Computed values

the aqueous reaction H3PO4 + Si(OH)2(OSiH3)2 → H2O + Si(OH)(OSiH3)2(OP(O)(OH)2), undissociated molecules at 1 mol/L in pure water, no explicit solvent
functional: r²SCAN-D4/SMD//B3LYP-D4
remark: checked against only a few measurements
Gibbs free energy change for the reaction at 25 °C: 6.6 kJ mol⁻¹